[HSE06 hybrid DFT] AlInBaTe₄ (space group P4/nbm): calculated smallest valence-to-conduction band separation at the same k-point = 1.83 eV
[r2SCAN meta-GGA] Bi₃Ga₃Y₁₀ (space group P-62m) (remark: the magnetic order is undecided): maximum local magnetic moment = 0.08 Bohr magnetons, magnetization = 0.02 T, absolute DOS spin polarization at EF = 9 %, energy advantage of parallel spin alignment over the best alternative arrangement = 1 meV per magnetic atom
[r2SCAN meta-GGA] Hf2Mn3Ir (space group P63/mmc): elastic shear modulus = 86 GPa, Young's modulus E = 212 GPa
[r2SCANh] Ti₈O₁₃ (space group R-3): average volume per atom = 11 Å^3/atom
[r2SCAN meta-GGA] CrAgF₄ (space group P2₁/c): elastic shear modulus = 25 GPa, Young's modulus E = 65 GPa
[r2SCAN+rVV10] Mg3Ni2Hg2 (space group Cmmm): elastic shear modulus = 22 GPa, Young's modulus E = 58 GPa
[Boltzmann equation in the hybrid HSE06] NiAs-type AlP (space group P63/mmc): off-diagonal fraction κOD/κL at 300 K from phonon Boltzmann transport at the HSE06 level = 5.24 %, mean ratio of phonon linewidth to phonon frequency at 300 K from the Boltzmann equation with HSE06 force constants = 3.69 %
[r2SCAN meta-GGA] InNiY (space group P-62m), (10-11) facet, non-spin-polarized: surface energy γ = 1.3 J m-2
[DFT (PBEsol)] Ti6AuIn (space group Pm-3), (321) surface: vacuum work function = 3.8 eV
[a learned potential, harmonic, on a structure that the potential relaxed and DFT didn't] antifluorite beryllium carbide: wavenumber of the lowest-lying q = 0 optical phonon computed with an ML potential (negative for an unstable mode) = 660 cm^-1, maximum phonon frequency at Γ from a machine-learned interatomic potential (no NAC) = 714 cm^-1, lowest phonon frequency at cell-doubling wavevectors from a machine-learning potential (negative if imaginary) = 408 cm^-1, frequency of the most unstable phonon mode with a machine-learned interatomic potential (negative, or 0 if all modes are stable) = 0 cm^-1, maximum phonon frequency (machine-learning potential) = 985 cm^-1, mean phonon frequency ⟨ω⟩ (MLIP) = 631 cm^-1
[r2SCAN+U with the gap of HSE06, with independent particles] V2Si2O7 (space group P-1): imaginary part of the film's refractive index at 193 nm = 0.25, n (film, λ = 193 nm) = 2.21
[r2SCAN meta-GGA] MnMoTa₄ (space group P4/mmm): bulk modulus K = 229 GPa
[r2SCAN meta-GGA] Co₈Si (space group I4/mmm): magnetic moment per atom = 1.5 μ_B/atom
[r2SCAN with independent particles and HSE06's gap] ZnBa₂Ge₂O₇ (space group P-42₁m), gap: HSE06, wavelength: 589, thickness: 500: spread in the absorption edge across light polarizations = 0.05 eV, α(589 nm) = 0.00 per μm, photovoltaic efficiency limit for an absorber thickness of 500 nm = 0.0 %, ε∞ (IPA) = 3.01, Abbe coefficient = 47.2
[Boltzmann equation in r2SCAN+U] manganese orthotitanate (space group P4₃22) (remark: without scattering by spins): κL,max/κL,min at 300 K from the r²SCAN+U phonon BTE = 1.05, r2SCAN+U BTE phonon thermal conductivity κph in the direction of poorest heat conduction at 300 K = 6.90 W/m-K, orientation-averaged phonon thermal conductivity at T = 300 K from r²SCAN+U Boltzmann transport calculations = 7.03 W/m-K
[strained cells' stresses (r2SCAN+rVV10)] Cd₅TeSe₄ (space group P3m1): longitudinal modulus used as AMSET input = 69 GPa